Relaxed structures from a DFT study of these cases:
- HfCl4 adsorbed on a full inhibitor layer of (3-aminopropyl)triethoxysilane (bound by APTES → SiC7H18NO2* + C2H5O*; 1.3 per nm²) on bare W(110)
- the reaction HfCl4 → HfCl3* + Cl* at a full inhibitor layer of (3-aminopropyl)triethoxysilane (bound by APTES → SiC7H18NO2* + C2H5O*; 1.3 per nm²) on bare W(110)
- the reaction [C2H5O]* + HfCl4 → Cl* + [C2H5O]HfCl3 at a full inhibitor layer of (3-aminopropyl)triethoxysilane (bound by APTES → SiC7H18NO2* + C2H5O*; 1.3 per nm²) on bare W(110)
- HfCl4 adsorbed on a full inhibitor layer of (3-aminopropyl)triethoxysilane (bound by APTES → SiC7H18NO2* + C2H5O*; 1.3 per nm²), less one molecule per cell, on bare W(110)
- the reaction HfCl4 → HfCl3* + Cl* at a full inhibitor layer of (3-aminopropyl)triethoxysilane (bound by APTES → SiC7H18NO2* + C2H5O*; 1.3 per nm²), less one molecule per cell, on bare W(110)

They can include metastable forms and reference structures, such as a clean host or a free molecule. Learned potentials proposed many of the starting structures, and made any amorphous part.

A slab (C18Cl4H46HfN2O6Si2W84), relaxed in r2SCAN+rVV10 with the first 42 atoms held:
163
Lattice="12.9382 0 0 -5.9863 11.47 0 0 0 30" pbc="T T F"
W 3.862 0.273 6
W 11.586 0.819 6
W 6.373 1.365 6
W 1.159 1.912 6
W 8.883 2.458 6
W 3.669 3.004 6
W -1.545 3.55 6
W 6.179 4.096 6
W 0.965 4.643 6
W 8.69 5.189 6
W 3.476 5.735 6
W -1.738 6.281 6
W 5.986 6.827 6
W 0.772 7.374 6
W 8.497 7.92 6
W 3.283 8.466 6
W -1.931 9.012 6
W 5.793 9.558 6
W 0.579 10.104 6
W -4.635 10.651 6
W 3.09 11.197 6
W 0 0 8.235
W 7.724 0.546 8.235
W 2.51 1.092 8.235
W 10.235 1.639 8.235
W 5.021 2.185 8.235
W -0.193 2.731 8.235
W 7.531 3.277 8.235
W 2.317 3.823 8.235
W 10.042 4.37 8.235
W 4.828 4.916 8.235
W -0.386 5.462 8.235
W 7.338 6.008 8.235
W 2.124 6.554 8.235
W -3.09 7.101 8.235
W 4.635 7.647 8.235
W -0.579 8.193 8.235
W 7.145 8.739 8.235
W 1.931 9.285 8.235
W -3.283 9.832 8.235
W 4.441 10.378 8.235
W -0.772 10.924 8.235
W -1.54 3.555 10.445
W 3.856 0.276 10.457
W 11.571 0.825 10.465
W 6.374 1.368 10.454
W 1.16 1.916 10.479
W 8.881 2.464 10.467
W 3.676 3.018 10.484
W 6.192 4.092 10.478
W 0.966 4.627 10.488
W 8.698 5.209 10.485
W 3.47 5.73 10.465
W -1.733 6.29 10.49
W 5.996 6.843 10.476
W 0.784 7.37 10.458
W 8.497 7.929 10.498
W 3.293 8.478 10.47
W -1.932 8.997 10.483
W 5.797 9.565 10.491
W 0.571 10.089 10.46
W -4.638 10.639 10.455
W 3.084 11.192 10.461
W 12.905 0.004 12.631
W 7.73 0.542 12.614
W 2.503 1.108 12.576
W 10.21 1.635 12.57
W 7.519 3.221 12.621
W 10.063 4.407 12.646
W -0.382 5.435 12.582
W 2.124 6.573 12.613
W 4.634 7.611 12.594
W 1.9 9.269 12.603
W -0.744 10.917 12.559
W 5.057 2.194 12.71
W -0.221 2.712 12.729
W 2.305 3.841 12.742
W 4.84 4.917 12.674
W 7.395 6.03 12.67
W -3.017 7.116 12.726
W -0.573 8.207 12.718
W 7.157 8.703 12.746
W -3.289 9.896 12.68
W 4.401 10.365 12.75
O 8.317 4.516 14.077
O -1.754 7.678 14.444
H 5.225 1.3 14.58
H 2.58 1.067 14.783
Si 4.224 3.726 14.835
Si 6.301 10.578 14.859
N -0.2 2.569 15.003
O 6.996 9.013 15.033
N -3.097 10.008 14.952
O 4.606 10.333 14.98
H 10.897 1.571 15.077
O 2.486 3.789 15.074
H -0.948 5.901 15.132
H -2.695 9.069 15.08
H 0.601 1.965 15.166
H -1.212 10.815 15.235
C 4.549 1.881 15.29
H 0.072 3.491 15.321
H 1.912 10.506 15.335
H 1.03 5.182 15.401
H -4.031 9.991 15.353
C 8.236 4.456 15.52
C -1.299 6.874 15.527
C 3.366 0.961 15.568
H 8.961 2.43 15.564
H 6.279 7.164 15.572
H 0.666 7.739 15.652
C -2.216 10.956 15.664
C 11.564 2.101 15.772
H 7.223 2.567 15.759
H 7.338 5.01 15.808
H 3.605 8.724 15.779
C 1.93 4.824 15.91
H 9.121 4.976 15.899
H 2.622 5.672 15.947
C 8.176 3.032 16.02
H 8.757 7.322 15.961
C 3.812 9.77 16.039
H 11.023 2.985 16.117
O 4.84 4.596 16.126
C 6.748 8.028 16.057
H 5.219 1.898 16.159
H -2.155 6.656 16.179
C 2.535 10.546 16.236
C -0.21 7.592 16.292
H 8.727 0.124 16.465
H 0.844 0.192 16.482
H 2.845 1.284 16.476
C 6.732 11.398 16.534
H -0.56 8.573 16.624
C 8.054 7.67 16.721
H -2.139 10.657 16.721
H 6.039 8.438 16.781
C 11.896 1.168 16.93
H 4.415 9.796 16.953
H 8.297 3.013 17.107
H 1.967 10.113 17.064
H 0.078 7.02 17.177
H -4.453 8.533 17.235
H 0.888 3.495 17.276
C 1.625 4.3 17.298
H 6.673 10.66 17.344
H 10.939 0.847 17.354
H 6.108 3.777 17.528
C 5.087 4.171 17.455
H 7.913 6.874 17.456
H -0.527 1.72 17.726
H 4.418 3.348 17.742
H 2.517 3.912 17.785
H 1.227 5.105 17.92
H 5.596 6.151 18.119
C 4.919 5.342 18.399
H 3.899 5.73 18.36
Cl 6.013 0.528 18.58
Cl 2.298 1 19.207
Cl -2.201 8.982 19.245
H 5.139 5.045 19.427
Hf -1.815 11.212 19.741
Cl -1.402 11.426 21.999

A slab (C18Cl4H46HfN2O6Si2W84), relaxed in r2SCAN+rVV10 with the first 42 atoms held:
163
Lattice="12.9382 0 0 -5.9863 11.47 0 0 0 30" pbc="T T F"
W 3.862 0.273 6
W 11.586 0.819 6
W 6.373 1.365 6
W 1.159 1.912 6
W 8.883 2.458 6
W 3.669 3.004 6
W -1.545 3.55 6
W 6.179 4.096 6
W 0.965 4.643 6
W 8.69 5.189 6
W 3.476 5.735 6
W -1.738 6.281 6
W 5.986 6.827 6
W 0.772 7.374 6
W 8.497 7.92 6
W 3.283 8.466 6
W -1.931 9.012 6
W 5.793 9.558 6
W 0.579 10.104 6
W -4.635 10.651 6
W 3.09 11.197 6
W 0 0 8.235
W 7.724 0.546 8.235
W 2.51 1.092 8.235
W 10.235 1.639 8.235
W 5.021 2.185 8.235
W -0.193 2.731 8.235
W 7.531 3.277 8.235
W 2.317 3.823 8.235
W 10.042 4.37 8.235
W 4.828 4.916 8.235
W -0.386 5.462 8.235
W 7.338 6.008 8.235
W 2.124 6.554 8.235
W -3.09 7.101 8.235
W 4.635 7.647 8.235
W -0.579 8.193 8.235
W 7.145 8.739 8.235
W 1.931 9.285 8.235
W -3.283 9.832 8.235
W 4.441 10.378 8.235
W -0.772 10.924 8.235
W -1.542 3.554 10.443
W 3.859 0.278 10.454
W 11.568 0.825 10.466
W 6.376 1.367 10.454
W 1.16 1.916 10.477
W 8.88 2.463 10.47
W 3.677 3.02 10.483
W 6.192 4.09 10.483
W 0.963 4.629 10.485
W 8.697 5.206 10.487
W 3.47 5.729 10.468
W -1.734 6.288 10.489
W 5.993 6.841 10.479
W 0.786 7.37 10.458
W 8.494 7.928 10.497
W 3.294 8.479 10.473
W -1.93 8.995 10.478
W 5.797 9.564 10.494
W 0.572 10.089 10.461
W -4.638 10.641 10.451
W 3.084 11.192 10.463
W 12.903 0.004 12.628
W 7.733 0.538 12.615
W 2.502 1.104 12.572
W 10.209 1.634 12.574
W 7.518 3.223 12.625
W -0.388 5.434 12.58
W 2.132 6.569 12.609
W 4.644 7.608 12.604
W 1.906 9.266 12.606
W -0.739 10.915 12.56
W 5.056 2.194 12.707
W -0.228 2.718 12.722
W 2.298 3.832 12.732
W 10.06 4.404 12.651
W 4.836 4.915 12.7
W 7.386 6.033 12.675
W -3.02 7.119 12.718
W -0.571 8.204 12.712
W 7.167 8.702 12.742
W -3.278 9.897 12.665
W 4.409 10.359 12.756
O 8.308 4.525 14.08
O -1.774 7.666 14.436
H 5.255 1.333 14.576
H 2.593 1.068 14.787
Si 4.202 3.748 14.859
N -3.054 10.029 14.92
Si 6.317 10.601 14.872
N -0.205 2.499 14.989
O 2.438 3.758 14.993
H -2.664 9.085 15.05
O 7.114 9.083 15.039
O 4.631 10.282 14.981
H 10.842 1.605 15.079
H 0.51 1.78 15.067
H -0.939 5.875 15.051
H -1.167 10.84 15.185
C 4.558 1.904 15.27
H -3.989 10.027 15.319
H 0.197 3.342 15.377
H 0.863 4.997 15.399
H 1.936 10.455 15.356
C 8.077 4.528 15.505
C -1.333 6.815 15.487
C 3.393 0.967 15.558
H 7.259 2.549 15.65
H 6.919 7.15 15.62
C -2.167 10.968 15.63
H 7.101 4.998 15.652
H 2.412 5.697 15.736
H 0.586 7.746 15.712
H 3.623 8.665 15.748
C 11.538 2.117 15.762
C 1.842 4.764 15.831
H 9 2.614 15.891
H 8.855 5.16 15.949
H 5.095 6.322 16.013
C 3.841 9.703 16.034
H 5.214 1.975 16.146
H 11.046 3.038 16.083
C 8.067 3.137 16.089
H -2.206 6.527 16.09
C 7.016 8.123 16.105
C -0.292 7.52 16.326
C 2.566 10.481 16.252
O 4.664 4.34 16.367
H -3.811 7.883 16.443
H 8.762 0.057 16.492
H 2.887 1.272 16.481
H 0.79 0.2 16.567
C 6.673 11.42 16.567
H 6.102 8.314 16.673
H -0.69 8.459 16.719
H -2.072 10.652 16.682
C 4.761 5.672 16.829
C 11.834 1.195 16.94
H 4.45 9.703 16.945
C 8.232 8.159 17.002
H 3.774 6.038 17.144
H 2.005 10.038 17.08
H 7.907 3.197 17.169
H 0.006 6.899 17.174
H 1.116 3.392 17.34
C 1.737 4.289 17.267
H 10.868 0.882 17.351
H -4.553 9.147 17.442
H 6.566 10.675 17.366
H -0.599 1.753 17.738
H 2.72 4.048 17.67
H 6.7 5.413 17.767
H 8.112 7.444 17.819
H 1.28 5.065 17.885
C 5.684 5.714 18.03
H 5.717 6.719 18.457
Cl 5.968 0.679 18.578
H 5.32 5.03 18.799
Cl 2.213 0.862 19.208
Cl -1.983 9.015 19.378
Hf -1.79 11.284 19.783
Cl 4.587 0.144 22.03

A slab (C18H46N2O6Si2W84), relaxed in r2SCAN+rVV10 with the first 42 atoms held:
158
Lattice="12.9382 0 0 -5.9863 11.47 0 0 0 27.5" pbc="T T F"
W 3.862 0.273 6
W 11.586 0.819 6
W 6.373 1.365 6
W 1.159 1.912 6
W 8.883 2.458 6
W 3.669 3.004 6
W -1.545 3.55 6
W 6.179 4.096 6
W 0.965 4.643 6
W 8.69 5.189 6
W 3.476 5.735 6
W -1.738 6.281 6
W 5.986 6.827 6
W 0.772 7.374 6
W 8.497 7.92 6
W 3.283 8.466 6
W -1.931 9.012 6
W 5.793 9.558 6
W 0.579 10.104 6
W -4.635 10.651 6
W 3.09 11.197 6
W 0 0 8.235
W 7.724 0.546 8.235
W 2.51 1.092 8.235
W 10.235 1.639 8.235
W 5.021 2.185 8.235
W -0.193 2.731 8.235
W 7.531 3.277 8.235
W 2.317 3.823 8.235
W 10.042 4.37 8.235
W 4.828 4.916 8.235
W -0.386 5.462 8.235
W 7.338 6.008 8.235
W 2.124 6.554 8.235
W -3.09 7.101 8.235
W 4.635 7.647 8.235
W -0.579 8.193 8.235
W 7.145 8.739 8.235
W 1.931 9.285 8.235
W -3.283 9.832 8.235
W 4.441 10.378 8.235
W -0.772 10.924 8.235
W -1.536 3.548 10.448
W 3.856 0.277 10.459
W 11.575 0.823 10.477
W 6.375 1.369 10.458
W 1.156 1.908 10.487
W 8.884 2.464 10.471
W 3.674 3.016 10.486
W 6.193 4.09 10.474
W 0.969 4.622 10.488
W 8.699 5.208 10.479
W 3.469 5.732 10.457
W -1.731 6.292 10.486
W 5.991 6.842 10.463
W 0.784 7.371 10.459
W 8.499 7.934 10.489
W 3.292 8.479 10.468
W -1.935 9.002 10.483
W 5.798 9.57 10.488
W 0.571 10.089 10.463
W -4.642 10.643 10.466
W 3.082 11.195 10.463
W 7.735 0.545 12.621
W 2.497 1.111 12.588
W 10.219 1.637 12.59
W 7.53 3.221 12.631
W 10.073 4.409 12.637
W -0.381 5.449 12.568
W 7.386 6.027 12.638
W 2.12 6.574 12.614
W 4.622 7.603 12.573
W 1.892 9.267 12.606
W -0.744 10.914 12.564
W 5.065 2.196 12.708
W 2.318 3.839 12.721
W 4.842 4.916 12.673
W -3.017 7.126 12.711
W -0.574 8.208 12.728
W 7.155 8.704 12.725
W -3.292 9.901 12.69
W 4.398 10.371 12.744
W 6.911 11.466 12.692
W -0.231 2.697 12.751
O 8.321 4.584 14.043
O -1.793 7.68 14.441
H 5.298 1.315 14.534
H 2.691 1.084 14.838
Si 4.283 3.743 14.851
O 4.57 10.136 14.934
Si 6.269 10.393 14.871
N -0.272 3 15.021
O 6.9 8.781 14.999
N -3.072 10.035 14.975
H -0.765 3.888 15.056
H -0.87 5.969 15.134
H -2.742 9.071 15.11
H -1.142 10.78 15.115
O 2.555 3.877 15.177
C 4.646 1.888 15.277
H 0.7 3.178 15.272
H 1.38 5.566 15.272
H 6.629 6.782 15.274
H -3.991 10.113 15.401
H 8.396 0.128 15.506
H 11.27 1.509 15.464
C 8.234 4.685 15.479
C -1.415 6.847 15.527
C 3.493 0.949 15.594
H 5.201 7.73 15.581
H 2.916 9.143 15.564
C -2.102 10.94 15.633
H 0.998 1.098 15.715
H 7.187 4.534 15.746
H 8.518 5.715 15.73
C 6.287 7.708 15.738
H 10.176 3.872 15.77
H 8.885 2.673 15.887
C 2.124 5.06 15.9
C -0.862 2.04 15.981
H 2.972 5.742 16.004
H -2.326 6.468 16.011
H 0.346 7.978 16.001
C 3.613 9.885 15.972
H 5.373 1.916 16.099
C 9.161 3.701 16.134
O 4.978 4.523 16.181
C 2.887 11.144 16.381
C 0.212 1.082 16.468
H 3.011 1.24 16.532
C -0.556 7.617 16.504
C 6.684 11.114 16.597
H -1.942 10.63 16.674
H 9.553 0.404 16.824
H -1.309 2.575 16.826
H 4.14 9.437 16.822
H -1.1 8.477 16.902
H -5.466 10.499 17.047
H 2.111 10.899 17.111
H 9.15 3.83 17.219
H 0.537 4.282 17.178
C 6.652 7.745 17.203
C 1.546 4.694 17.256
H -0.27 6.979 17.343
H 7.739 7.722 17.327
H 5.824 11.043 17.274
H 0.649 1.456 17.402
C 4.834 4.083 17.523
H 6.689 2.976 17.624
H 4.196 3.19 17.577
H 6.231 6.861 17.687
H 6.267 8.629 17.713
H 2.169 3.958 17.763
H 1.496 5.582 17.888
H 6.823 4.66 18.139
H 4.324 4.872 18.092
C 6.177 3.78 18.157
H 6.043 3.474 19.198

A slab (C18H46N2O6Si2W84), relaxed in r2SCAN+rVV10 with the first 42 atoms held:
158
Lattice="12.9382 0 0 -5.9863 11.47 0 0 0 27.5" pbc="T T F"
W 3.862 0.273 6
W 11.586 0.819 6
W 6.373 1.365 6
W 1.159 1.912 6
W 8.883 2.458 6
W 3.669 3.004 6
W -1.545 3.55 6
W 6.179 4.096 6
W 0.965 4.643 6
W 8.69 5.189 6
W 3.476 5.735 6
W -1.738 6.281 6
W 5.986 6.827 6
W 0.772 7.374 6
W 8.497 7.92 6
W 3.283 8.466 6
W -1.931 9.012 6
W 5.793 9.558 6
W 0.579 10.104 6
W -4.635 10.651 6
W 3.09 11.197 6
W 0 0 8.235
W 7.724 0.546 8.235
W 2.51 1.092 8.235
W 10.235 1.639 8.235
W 5.021 2.185 8.235
W -0.193 2.731 8.235
W 7.531 3.277 8.235
W 2.317 3.823 8.235
W 10.042 4.37 8.235
W 4.828 4.916 8.235
W -0.386 5.462 8.235
W 7.338 6.008 8.235
W 2.124 6.554 8.235
W -3.09 7.101 8.235
W 4.635 7.647 8.235
W -0.579 8.193 8.235
W 7.145 8.739 8.235
W 1.931 9.285 8.235
W -3.283 9.832 8.235
W 4.441 10.378 8.235
W -0.772 10.924 8.235
W -1.539 3.554 10.444
W 3.856 0.277 10.456
W 11.571 0.825 10.466
W 6.373 1.367 10.456
W 1.159 1.915 10.478
W 8.881 2.464 10.468
W 3.676 3.018 10.485
W 6.192 4.092 10.479
W 0.967 4.627 10.488
W 8.698 5.208 10.484
W 3.471 5.73 10.466
W -1.733 6.29 10.489
W 5.995 6.843 10.475
W 0.784 7.37 10.459
W 8.496 7.93 10.499
W 3.293 8.479 10.47
W -1.933 8.997 10.482
W 5.796 9.565 10.492
W 0.57 10.089 10.461
W -4.638 10.639 10.455
W 3.083 11.192 10.462
W 12.903 0.003 12.634
W 7.73 0.541 12.615
W 2.504 1.111 12.577
W 10.212 1.635 12.571
W 7.521 3.222 12.621
W 10.065 4.405 12.645
W -0.382 5.436 12.582
W 2.127 6.573 12.611
W 4.634 7.612 12.595
W 1.899 9.268 12.604
W -0.744 10.917 12.562
W 5.058 2.192 12.71
W -0.218 2.714 12.728
W 2.308 3.838 12.739
W 4.841 4.916 12.675
W 7.392 6.031 12.669
W -3.021 7.117 12.72
W -0.577 8.207 12.719
W 7.156 8.703 12.747
W -3.287 9.901 12.681
W 4.4 10.363 12.75
O 8.322 4.52 14.078
O -1.774 7.671 14.447
H 5.239 1.322 14.616
H 2.599 1.072 14.825
Si 4.231 3.725 14.839
Si 6.297 10.587 14.861
N -0.191 2.571 15.005
O 7.004 9.029 15.046
N -3.086 10.014 14.953
O 4.602 10.335 14.987
H 10.896 1.598 15.07
O 2.492 3.806 15.075
H -0.928 5.9 15.1
H -2.696 9.07 15.074
H 0.598 1.95 15.157
H -1.199 10.819 15.201
C 4.56 1.888 15.331
H 0.1 3.487 15.325
H 1.899 10.452 15.34
H 1.047 5.219 15.374
H -4.018 10.008 15.357
C 8.232 4.465 15.517
C -1.326 6.847 15.514
C 3.384 0.954 15.604
H 8.968 2.445 15.571
H 6.283 7.184 15.593
H 7.229 2.573 15.746
H 0.587 7.8 15.715
C -2.188 10.948 15.665
C 11.564 2.121 15.768
H 7.329 5.017 15.798
H 3.625 8.708 15.777
C 1.951 4.867 15.883
H 9.111 4.99 15.902
H 2.648 5.713 15.89
H 8.765 7.331 15.933
C 8.175 3.042 16.019
C 3.817 9.756 16.041
H 11.031 3.012 16.106
O 4.844 4.62 16.12
H -2.193 6.572 16.13
C 6.764 8.047 16.069
H 5.229 1.917 16.202
C 2.526 10.512 16.236
C -0.287 7.576 16.336
H 8.703 0.097 16.447
H 0.823 0.205 16.492
H 2.873 1.252 16.528
C 6.711 11.412 16.542
C 8.079 7.675 16.71
H -0.69 8.519 16.714
H -2.082 10.636 16.714
H 6.071 8.46 16.808
C 11.875 1.184 16.929
H 4.417 9.788 16.957
H 8.285 3.026 17.108
H 1.972 10.078 17.073
H 0.022 6.97 17.19
H -4.413 8.533 17.222
H 10.909 0.864 17.335
H 0.91 3.579 17.285
C 1.656 4.376 17.286
H 7.945 6.872 17.439
H 6.644 10.675 17.353
H 6.144 3.865 17.527
C 5.115 4.238 17.454
H -0.562 1.734 17.735
H 4.463 3.414 17.776
H 2.553 3.986 17.764
H 1.277 5.195 17.901
H 5.614 6.239 18.051
H 3.922 5.817 18.316
C 4.943 5.437 18.364
H 5.172 5.176 19.399

A slab (C18Cl4H46HfN2O6Si2W84), relaxed in r2SCAN+rVV10 with the first 42 atoms held:
163
Lattice="12.9382 0 0 -5.9863 11.47 0 0 0 30" pbc="T T F"
W 3.862 0.273 6
W 11.586 0.819 6
W 6.373 1.365 6
W 1.159 1.912 6
W 8.883 2.458 6
W 3.669 3.004 6
W -1.545 3.55 6
W 6.179 4.096 6
W 0.965 4.643 6
W 8.69 5.189 6
W 3.476 5.735 6
W -1.738 6.281 6
W 5.986 6.827 6
W 0.772 7.374 6
W 8.497 7.92 6
W 3.283 8.466 6
W -1.931 9.012 6
W 5.793 9.558 6
W 0.579 10.104 6
W -4.635 10.651 6
W 3.09 11.197 6
W 0 0 8.235
W 7.724 0.546 8.235
W 2.51 1.092 8.235
W 10.235 1.639 8.235
W 5.021 2.185 8.235
W -0.193 2.731 8.235
W 7.531 3.277 8.235
W 2.317 3.823 8.235
W 10.042 4.37 8.235
W 4.828 4.916 8.235
W -0.386 5.462 8.235
W 7.338 6.008 8.235
W 2.124 6.554 8.235
W -3.09 7.101 8.235
W 4.635 7.647 8.235
W -0.579 8.193 8.235
W 7.145 8.739 8.235
W 1.931 9.285 8.235
W -3.283 9.832 8.235
W 4.441 10.378 8.235
W -0.772 10.924 8.235
W 3.311 8.471 10.449
W 3.845 0.278 10.45
W 11.578 0.833 10.473
W 6.369 1.365 10.457
W 1.155 1.914 10.479
W 8.871 2.458 10.472
W 3.67 3.011 10.478
W -1.542 3.558 10.456
W 6.187 4.089 10.468
W 0.959 4.619 10.479
W 8.704 5.222 10.49
W 3.466 5.728 10.46
W -1.737 6.293 10.486
W 6 6.839 10.459
W 0.784 7.376 10.456
W 8.502 7.932 10.502
W -1.944 8.989 10.487
W 5.801 9.572 10.497
W 0.578 10.11 10.454
W -4.635 10.639 10.459
W 3.093 11.186 10.474
W 2.509 1.098 12.576
W 10.227 1.65 12.571
W 7.522 3.251 12.591
W 10.045 4.418 12.636
W -0.424 5.47 12.589
W 7.331 6.01 12.637
W 2.093 6.493 12.576
W 4.639 7.647 12.581
W 2.029 9.278 12.602
W -0.741 10.918 12.575
W -0.002 0.02 12.666
W 5.039 2.204 12.693
W -0.233 2.722 12.749
W 2.29 3.832 12.732
W 4.829 4.898 12.656
W -0.535 8.186 12.706
W 7.126 8.71 12.724
W -3.273 9.868 12.688
W 7.724 0.539 12.751
W 4.478 10.447 12.751
W -3.063 7.147 12.931
O 8.282 4.57 14.081
Cl 2.898 7.803 14.511
H 5.201 1.359 14.551
Si 4.179 3.759 14.849
O -3.251 7.23 14.842
H 2.565 1.112 14.871
N -3.072 10.036 14.945
Hf 0.692 10.042 14.894
Si 6.441 10.465 14.898
N -0.389 2.964 15.004
H -0.942 3.82 15.025
O 7.006 8.823 15.004
H -1.264 10.943 14.974
O 2.449 3.831 15.169
Cl -0.326 7.812 15.184
H -2.78 9.081 15.157
O 4.762 10.386 15.154
Cl 7.747 0.78 15.259
C 4.547 1.924 15.289
H 0.563 3.209 15.264
H 7.126 3.407 15.341
H 1.202 5.467 15.311
H 6.879 6.821 15.316
H -4.013 10.104 15.318
C 7.947 4.124 15.426
H 5.353 7.657 15.428
H 11.313 1.337 15.476
H 9.512 2.693 15.451
C 3.391 0.977 15.602
C -2.178 10.981 15.629
C 6.404 7.72 15.718
C 1.95 4.969 15.934
C -0.925 1.994 15.995
H 7.551 4.986 15.964
H 2.984 9.923 16.012
H 5.258 1.945 16.124
C 9.142 3.5 16.083
O 4.857 4.593 16.141
H 2.769 5.673 16.08
H -2.143 6.064 16.11
C -3.021 6.724 16.134
H 1.127 1.565 16.187
H 9.944 4.22 16.23
C 4.006 10.092 16.347
H 9.05 6.119 16.407
C -5.816 11.163 16.541
H 2.947 1.253 16.562
H -1.924 10.646 16.637
C 0.213 1.216 16.656
H 11.445 2.542 16.75
H 4.347 9.143 16.765
H -4.818 10.771 16.759
H 9.763 0.679 16.955
H 8.865 3.075 17.051
H -1.873 8.3 17.133
H 0.416 4.036 17.179
C -2.829 7.784 17.21
C 6.548 7.771 17.222
H -3.632 8.523 17.187
C 1.358 4.575 17.273
H 6.504 10.734 17.33
Cl 0.628 9.989 17.424
C 3.968 11.177 17.402
C 4.701 4.185 17.497
H 7.571 7.605 17.55
H 4.05 3.303 17.564
H 5.925 6.971 17.633
H 0.293 1.507 17.709
H 6.517 3.02 17.669
H 6.2 8.71 17.652
H 1.155 5.492 17.832
H 2.04 3.964 17.862
H 4.197 4.994 18.039
H 4.87 11.237 18.009
H 6.705 4.728 18.102
H 3.127 10.95 18.06
C 6.031 3.871 18.152
H -2.861 7.294 18.186
H 5.876 3.618 19.203

A slab (C18Cl4H46HfN2O6Si2W84), relaxed in r2SCAN+rVV10 with the first 42 atoms held:
163
Lattice="12.9382 0 0 -5.9863 11.47 0 0 0 30" pbc="T T F"
W 3.862 0.273 6
W 11.586 0.819 6
W 6.373 1.365 6
W 1.159 1.912 6
W 8.883 2.458 6
W 3.669 3.004 6
W -1.545 3.55 6
W 6.179 4.096 6
W 0.965 4.643 6
W 8.69 5.189 6
W 3.476 5.735 6
W -1.738 6.281 6
W 5.986 6.827 6
W 0.772 7.374 6
W 8.497 7.92 6
W 3.283 8.466 6
W -1.931 9.012 6
W 5.793 9.558 6
W 0.579 10.104 6
W -4.635 10.651 6
W 3.09 11.197 6
W 0 0 8.235
W 7.724 0.546 8.235
W 2.51 1.092 8.235
W 10.235 1.639 8.235
W 5.021 2.185 8.235
W -0.193 2.731 8.235
W 7.531 3.277 8.235
W 2.317 3.823 8.235
W 10.042 4.37 8.235
W 4.828 4.916 8.235
W -0.386 5.462 8.235
W 7.338 6.008 8.235
W 2.124 6.554 8.235
W -3.09 7.101 8.235
W 4.635 7.647 8.235
W -0.579 8.193 8.235
W 7.145 8.739 8.235
W 1.931 9.285 8.235
W -3.283 9.832 8.235
W 4.441 10.378 8.235
W -0.772 10.924 8.235
W 3.847 0.276 10.45
W 11.576 0.834 10.471
W 6.37 1.365 10.456
W 1.153 1.915 10.475
W 8.872 2.458 10.476
W 3.672 3.009 10.475
W -1.547 3.559 10.456
W 6.19 4.089 10.47
W 0.955 4.618 10.473
W 8.705 5.222 10.493
W 3.469 5.728 10.456
W -1.738 6.292 10.49
W 6.004 6.839 10.456
W 0.783 7.377 10.454
W 8.505 7.934 10.506
W 3.311 8.47 10.453
W -1.943 8.988 10.491
W 5.801 9.571 10.496
W 0.579 10.11 10.454
W -4.632 10.638 10.459
W 3.093 11.186 10.474
W 2.506 1.095 12.567
W 10.232 1.656 12.576
W 7.524 3.254 12.597
W -0.427 5.464 12.588
W 7.332 6.018 12.641
W 2.092 6.486 12.562
W 4.654 7.643 12.584
W 2.017 9.285 12.614
W -0.745 10.918 12.583
W 12.926 0.019 12.655
W 5.034 2.202 12.696
W -0.214 2.714 12.744
W 2.294 3.834 12.716
W 10.052 4.409 12.652
W 4.837 4.891 12.653
W -0.528 8.185 12.713
W 7.124 8.718 12.724
W -3.267 9.875 12.707
W 4.473 10.445 12.749
W 7.723 0.541 12.75
W -3.058 7.146 12.935
O 8.258 4.585 14.088
H 5.036 1.24 14.529
Cl 2.944 7.757 14.465
H 2.417 1.101 14.762
Si 4.172 3.734 14.831
O -3.237 7.222 14.841
Hf 0.652 10.093 14.883
Si 6.38 10.527 14.899
N -0.138 2.773 14.998
O 7.014 8.911 15.024
N -3.119 10.002 14.971
H -0.293 3.776 15.093
O 2.442 3.846 15.123
H -2.623 9.126 15.134
O 4.706 10.369 15.126
H 0.84 2.638 15.243
H 1.218 5.499 15.24
Cl -0.291 7.823 15.196
Cl 7.761 0.803 15.26
C 4.426 1.875 15.255
H 7.05 3.447 15.324
H -4.06 9.796 15.301
H 11.174 1.499 15.434
C 7.871 4.161 15.429
H 7.146 6.938 15.425
H 5.506 7.54 15.388
H 9.416 2.722 15.525
C 3.191 1.028 15.563
H -1.396 10.898 15.653
C 6.512 7.766 15.751
C -2.471 11.021 15.824
C 1.946 4.988 15.877
H 7.459 5.032 15.939
H 2.897 9.947 15.927
C -1.017 2.084 15.98
H 2.776 5.677 16.034
H 5.12 1.84 16.106
C 9.037 3.539 16.133
O 4.838 4.532 16.148
H -2.14 6.043 16.104
C -3.009 6.715 16.133
H 9.841 4.253 16.286
C 3.932 9.959 16.266
H -4.756 11.314 16.283
H 2.673 1.455 16.428
H 9.054 6.123 16.409
H 11.388 2.852 16.537
H 4.183 8.929 16.525
C -5.823 11.286 16.486
H -2.617 10.767 16.878
C -0.275 1.205 16.973
H 8.73 3.131 17.099
H 0.36 4.127 17.114
H -1.853 8.29 17.132
H 9.847 0.432 17.186
C 1.324 4.626 17.211
C -2.806 7.77 17.211
H -3.608 8.508 17.196
C 6.526 7.886 17.258
H 7.01 10.561 17.3
H 0.587 1.762 17.357
Cl 0.532 10.081 17.413
H 3.972 3.252 17.546
C 4.655 4.111 17.497
C 4.017 10.861 17.469
H 5.89 8.69 17.627
H 6.429 2.885 17.655
H 6.126 6.949 17.656
H 7.527 8.024 17.661
H 11.998 1.087 17.828
H 1.975 3.995 17.816
H 1.154 5.557 17.759
H 4.177 4.932 18.046
H 4.961 10.764 18.002
H 6.669 4.576 18.124
H 3.206 10.578 18.142
C 5.968 3.74 18.153
H -2.834 7.272 18.184
H 5.8 3.471 19.198
